Within HSE06, AgAl (Cmcm, #63) (remark: doubtful) is found to have a mean Fermi speed of 12.74 10⁵ m/s.

Within GAM, In (P6₃/mmc, #194) (started as P63/mmc) (remark: doubtful) is found to have a mean Fermi speed of 10.37 10⁵ m/s and a total-energy difference E − E_I4/mmm of 3.26 meV/atom.